Calculated properties

1. ZrPdAs (Pmmn): r2SCAN (remark: metallic, and in good metals electrons carry most of the heat) bulk over shear modulus 2.55, longitudinal sound speed 5.20 km/s, transverse sound speed 2.64 km/s, mean sound speed 2.96 km/s, Debye temperature 341 K, minimum lattice thermal conductivity 0.87 W/(m K)